Simulation summary

| formula | symmetry | system | experiment | method | calculated direct band gap [eV] |
|---|---|---|---|---|---|
| NbVO₅ | Cm | - | - | r²SCAN+rVV10 | 2.337 |
| BaLaGaO₄ | I4mm | - | - | PBE | 3.217 |
| wurtzite AlN | - | (112̄0) facet, film thickness 4.7 Å | bulk AlN (wurtzite, P63mc): band gap = 6.2 eV (298 K) | HSE06@PBE | 3.241 |
| Al₃NPAs | P3m1 | (112̄0) facet, film thickness 7.3 Å | - | r²SCAN | 1.724 |
| TlBiS2 | R-3m | - | band gap = 0.4 eV | PBE0@PBE | 1.059 |
| B1 CaO | - | (110) facet, film thickness 13.3 Å | bulk CaO (NaCl structure, Fm-3m): smallest direct gap = 6.88 eV (2 K, at X) | HSE06@PBE | 3.654 |
| Li₂GaAlO₄ | C2/m | (010) facet, film thickness 5.7 Å | - | HSE06@PBE | 4.760 |
| LaTaO4 | C2/m | (110) surface, 7.7 Å film | - | HSEsol | 5.747 |